First-principles data

Calculations on cubic KNa₂As (Fm3̄m) with the study of doping limits (r2SCAN, against HSE06's band edges) yield an n-type doping limit below the CBM of 0.59 eV.
Calculations on monoclinic W₂SbAs₃S₄ (Pc) with the study of doping limits (r2SCAN+rVV10, against HSE06's band edges) yield an n-type doping limit below the CBM of 0.08 eV.
With the study of doping limits (r2SCAN+rVV10, against HSE06's band edges), we obtain for tetragonal LiBSe₂ (I4̄2d) an n-type doping limit below the CBM of 1.58 eV.
With the study of doping limits (r2SCAN, against HSE06's band edges), we obtain for cubic RbKO (F4̄3m) an n-type doping limit below the CBM of 0.75 eV.